First-principles data

c-In2O3, Cd substituting for In, charge 0, spin 1/2, on the In site with 6 O at a mean 2.19 Å, about C2 symmetry, nucleus: In with 6 O at 2.17 to 2.19 Å, 2.19 Å from the atom with the most spin, mean of 2 alike
functional: HSE
e²Qq/h of ¹¹⁵In: 158 MHz
η: 0.03
net unpaired spin inside the atomic Voronoi polyhedron: -0.002 electrons
s-orbital spin population in the atom's PAW sphere: -0.003 electrons
net p-electron spin within the atom's projector augmented-wave sphere: -0.002 electrons
d-orbital spin population in the atom's PAW sphere: 0.003 electrons